DFT results

r²SCAN+rVV10 gives Pb₄PtSe₂Te₃ [I4mm, No. 107] a heat of formation of -0.4 eV/atom.
r2SCAN predicts that Co₃PdPtNi₃ [Fmmm, No. 69] has a density of states within about 0.4 eV of the Fermi energy of 0.880 states/eV per atom, a spin polarization around the Fermi energy of -70.01 % and a largest local spin magnetic moment μ_spin of 2.096 μ_B.
r2SCAN gives LaCuNb₂O₇Br [P4/mmm, No. 123] a heat of formation of -2.7 eV/atom.
MACE-MPA-0 (machine-learned potential) predicts that Ca₂NbO₄ [I4/mmm, No. 139] has an atomic volume of 14 Å³ per atom.
rev-vdW-DF2 gives RuAg2O5 [I4mm] an atomic volume of 15 Å³ per atom.
PET-OMat-S (machine-learned potential) predicts that Ru₇Al₂ [P3̄m1, No. 164] has an atomic volume of 14 Å³ per atom.
HSE06 gives Hg₂Be₃Se₃Te₂ [Cm, No. 8] (uniaxial [010] strain of -1%) an atomic volume of 23 Å³ per atom.
PBEsol predicts that Sc₂In₂GaN₅ [R3m, No. 160] (remark: doubtful) has a reciprocal of the direction-averaged inverse hole effective mass of 0.445 mₑ.